Calculated properties

HgInAsS₃ [#9] / PBE0@PBE / calculated direct gap Eg,dir: 2.176 eV
Pb2SnHgTe4 [Imm2] / PBEsol / atomic volume: 31.2 A^3/atom